First-principles data

Crystal & Case & Method & Remark & Result \\
\hline
amorphous SiO$_{2}$ surface carrying 4.1 × 10¹⁴ OH/cm² & band of the antisymmetric C-H stretch of CH3 bonded to N (the lower in wavenumber of 2 such; 4 modes per cell) at the reacting site before the step O-H* + O-Hf(C5H5)(NMe2)2* → (O)2Hf(C5H5)(NMe2)* + HNMe2 (earlier: HfCp(NMe2)3 binds at O-H and loses NMe2 as HNMe2), lateral cell size 1.5 nm² & r2SCAN+rVV10 & such values missed their lab check in r2SCAN+rVV10; one small patch, and a learned potential made the glass & intensity-weighted band center in the harmonic approximation 3012 cm-1; anharmonic frequency (Morse estimate) 2856 cm-1; harmonic wavenumber after deuteration (H → D) 2232 cm-1 \\
non-crystalline InGaZnO$_{4}$ carrying 6.9 OH per nm² of surface & surface Zn atom (bonded to H and 3 O; 3.4 Å below the adsorbate-free surface's top heavy atom) beside intact adsorbed SiHCl3, adsorbate coverage of 0.86 per nm² & r2SCAN on r2SCAN+rVV10 geometries & one small patch, and a learned potential made the glass; the surface is metastable, as it has a lower form; at best metastable, as a reacted form is lower; a bond of the surface opens & ground-state QTAIM charge of Zn 1.24 e; Bader atomic charge q(Zn) in the core-hole final state, hole charge counted 1.80 e \\